PET-OMat-S (machine-learned potential) run on Al3AsS3 (space group R3m, #160) (remark: without LO-TO splitting) finished: ω_max(Γ) = 291 cm^-1
PBE run on LaGe2TaO8 (space group I-4m2, #119) finished: min. optical phonon freq. at Γ (imag. as negative) = 74.86 cm^-1, orientationally averaged electronic relative permittivity ε_r,∞ = 4.578, n_avg (long-wavelength limit, mean over directions) = 2.140, birefringence (n_e − n_o) = 0.135
PBEsol run on BaWP2O8 (space group C2/m, #12) (remark: doubtful) finished: D(E) averaged from about 0.4 eV below to about 0.4 eV above E_F = 0.518 states/eV per atom
MACE-MPA-0 (machine-learned potential) run on CoNiGeSi (space group Pm, #6) finished: formation energy = -0.38 eV atom⁻¹
LDA run on ordered Ga0.8Al0.2N (space group I-4m2, #119) finished: hole effective mass (harmonic mean over directions) = 0.442 m_e
HSE06 run on Cs2LiSbCl6 (space group P4/mmm, #123), using the Cs2LiSbBr6 cell parameters finished: calculated VBM–CBM gap = 1.13 eV
GW (G0W0 from PBE) run on ordered In0.5Al0.5P (space group P-4m2, #115) finished: calculated VBM–CBM gap = 2.03 eV [experiment: In0.5Al0.5P (alloy, F-43m): smallest direct gap = 2.61 eV (film, 6e+17 carriers per cm³, p-type cladding layer in laser structure, photoreflectance)]
LDA run on K2TaAsO6 (space group Fm-3m, #225) (remark: doubtful: it includes the strain energy of another functional's geometry) finished: formation energy = -2.45 eV atom⁻¹
LDA run on ordered Hf0.5Zr0.5N (space group P4/mmm, #123), under biaxial strain of +1.6% in the (001) plane finished: calculated VBM–CBM gap = 0.00 eV
PBE run on Na2Zn3GeAs4 (space group C222) finished: formation energy = -0.19 eV atom⁻¹
HSE06@PBE run on ordered MoS1.5Te0.5, atomically thin sheet, under an in-plane biaxial strain of +1.5% finished: calculated VBM–CBM gap = 1.71 eV
r2SCAN run on rock-salt SnP (space group Fm-3m) finished: D(E) averaged from about 0.2 eV below to about 0.2 eV above E_F = 0.308 states/eV per atom
LDA run on VCuI2F (space group P2/m, #10) finished: D(E) averaged from about 0.2 eV below to about 0.2 eV above E_F = 0.711 states/eV per atom, spin polarisation of the electronic states near the Fermi level = 90.89 %, max. atomic spin moment m_s = 2.513 Bohr magnetons
PET-OMAD-S (machine-learned potential) run on LiMg (space group P4/mmm, #123) (remark: doubtful) finished: K_0 = 25 GPa
rev-vdW-DF2 run on ordered PbS0.25Se0.75 (space group P4/mmm, #123) finished: formation energy = -0.59 eV atom⁻¹
HSE06 run on BaZnFeH6 (space group F-43m, #216) finished: calculated VBM–CBM gap = 2.49 eV